Calculated properties

According to PBEsol at r2SCAN's lattice, a defect pair of silicon on the germanium site and fluorine on the oxygen site (Si_Ge–F_O) in argutite (GeO₂) (charge state +1, C_2v symmetry) has a defect bond length d_Si-O (shortest) of 1.714 Å and a mean F–Ge distance (defect F to 2 Ge neighbours) of 2.027 Å. At the HISS level, an O vacancy near the interface of orthorhombic Hf₀.₅Zr₀.₅O₂(100) on amorphous Al₂O₃ (z = 1.3 Å into a-Al₂O₃ (z = 0 at interface 1), bonding neighbors: 3 Al) (remark: one site in one model; includes a wider rearrangement of the stack; not converged with the cell's size; a lower structure may be missing; the same calculation in HSE06 missed its lab check) shows a disproportionation energy U_eff for 2 D^q → D^(q+1) + D^(q−1), q = +1 of -1.17 eV.